Calculated properties

parallel H-MoTe₂ bilayer switching from AbA BcB to AbA CaC stacking by interlayer sliding, stacking listed bottom to top, anions in uppercase | r2SCAN+rVV10 (remark: this method missed its lab check) | shear DW width (FK model) 3.66 nm
bilayer α-In₂Se₃ (tetrahedral sides facing away from each other) sliding from AbBcA BaCcB to AbBcA CbAaC stacking, under +2% biaxial strain, stacking listed bottom to top, anions in uppercase | optB86b-vdW (remark: the same calculation in r2SCAN+rVV10 missed its lab check; sensitive to the choice of valence shells) | shear DW width (FK model) 2.93 nm
parallel MoSe₂ bilayer whose stacking order changes from AbA BcB to AbA CaC as one layer slides over the other, compressed along the stacking direction at 2 GPa, stacking written bottom first, anions in caps | LDA (remark: the same calculation in r2SCAN+rVV10 missed its lab check) | shear DW width (FK model) 2.62 nm
parallel WSe₂ bilayer whose stacking order changes from AbA BcB to AbA CaC as one layer slides over the other, compressed along the stacking direction at 4 GPa, stacking written bottom first, anions in caps | rev-vdW-DF2 (remark: the same calculation in r2SCAN+rVV10 missed its lab check; sensitive to the choice of valence shells) | shear DW width (FK model) 2.55 nm